Calculated properties

Within DFT (PBEsol), the cobalt nickel germanide Co2NiGe3 in #123 is found to have a heat of formation of -0.1 eV per atom. the Hf-Nb-Co compound Hf2NbCo9 in #166 was studied in r2SCAN meta-GGA (remark: doubtful: a missing or small moment may come from starting with too little spin, or none), where its heat of formation equals 0.0 eV per atom.